First-principles data

With PBEsol, we obtain for the (10-10) surface of Zr2RuGa3 (P63/mmc) (9.0 Å film) a work function of 3.72 eV.